Computed values

Calculations on an ordered monolayer of the phosphonic acid C12H27O3P (R-PO(OH)2 → RPO3H* + ½ H2, R = dodecyl) on clean Nb(110) (3.72 molecules per square nanometre, with 2 in the computational cell) with rev-vdW-DF2 (remark: this kind of calculation missed its lab check) yield a monolayer thickness (from the uncoated surface's top atom to the molecules', not counting H) of 13.5 Å.
Calculations on an O atom (bonded to 3 Ga at 1.84 to 1.90 Å) in amorphous oxide of In and Ga in the atomic ratio 1:2 (non-defective cell, melt-quench realization 4) with r2SCAN with semicore states (remark: such values missed their lab check; a learned potential made the glass) yield a quadrupole coupling C_Q of ¹⁷O of 5.13 MHz.
Calculations on the band of the bend of OH bonded to Hf and two Zr (the lower in wavenumber of 2 such; one mode per cell) at the reacting site before the step O-HfCl3* + H2O → O-HfCl2(OH)* + HCl (earlier: HfCl4 binds at O-H and loses Cl as HCl) on hydroxylated monoclinic ZrO2(-111), with 4.5 bridging OH per nm² (1.3 nm² cell) with rev-vdW-DF2 (remark: such values missed their lab check in r2SCAN+rVV10) yield a harmonic wavenumber of 638 cm-1.
Calculations on the recoil ejection of Mo from the surface of bare Mo(211) (kick along the outward normal to the Mo atom, which has 12 Mo-Mo bonds to the surface and lies 1.05 Å below the highest atom, 0.97 nm² cell at 0 K, one trajectory after a recoil of 9.333 eV) with r2SCAN molecular dynamics yield a rise of the Mo (at 13.67 fs) of 0.58 Å, a rise of the Mo (at 25.2 fs) of 1.02 Å, a rise of the Mo (at 40.13 fs) of 1.56 Å, a rise of the Mo (at 53.23 fs) of 2.01 Å, a rise of the Mo (at 70.12 fs) of 2.54 Å and a rise of the Mo (at 89.11 fs) of 3.08 Å.
With r2SCAN ΔSCF on HSE06 geometries, we obtain for an added Cl atom (bonded to 1 Zr at 2.45 Å and 2 Hf at 2.52 to 2.84 Å; 0.6 Å into the orthorhombic Hf0.5Zr0.5O2 from the interface) at an O vacancy with added Cl (charge -1; 0.6 Å into the orthorhombic Hf0.5Zr0.5O2 from the interface) in a stack of interface model of orthorhombic Hf0.5Zr0.5O2(100) on a-SiO2 (remark: atoms' shifts narrowly missed their lab check; one small model of the interface; the alloy is an ordered stand-in) a core-level Cl 2p3/2 binding energy (from the valence band maximum of orthorhombic Hf0.5Zr0.5O2, calibrated to one measured line) of 196.63 eV.
Calculations on the cadmium-hydrogen pair (Cd_Ga–H_i) in zinc blende gallium(III) phosphide (charge -1, spin 1/2, about C3v symmetry, nucleus: Ga with 4 P at 2.35 to 2.37 Å and 1 H at 2.57 Å, 2.57 Å from the atom with the most spin, mean of 3 alike) with PBEsol on HSE06 geometries (remark: this charge is never the stable one) yield a net spin on the atom (in its Voronoi cell) of 0.041 electrons.
Calculations on an In atom (bonded to 6 O; 2.81 Å from the defect) at interstitial H (charge -1; as H on metal; nearest metals In at 1.8 Å, In at 1.9 Å, In at 2.8 Å, Ga at 3.1 Å and In at 3.5 Å) in a-InGaZnO (In:Ga:Zn = 5:1:6) with LAK on r2SCAN geometries (remark: such values missed their lab check, which had only other elements; a learned potential made the glass; usually not the lowest form at this charge; includes a lasting rearrangement of the glass) yield a quadrupole coupling C_Q of ¹¹⁵In of -111 MHz.
Calculations on the nitrogen-titanium pair (NC–TiSi) in 4H-carborundum (P6_3mc, No. 186) (4H polytype, charge 0, spin 1/2, on the hexagonal site of C and the quasi-cubic site of Si, about Cs symmetry, nucleus: Ti with 3 C at 2.01 to 2.13 Å and 1 N at 2.11 Å, part of the defect and with the most spin) with DD-PBE0 on HSE06 geometries (remark: not checked against measurements) yield a quadrupole coupling eQVzz/h of ⁴⁷Ti of -28.6 MHz.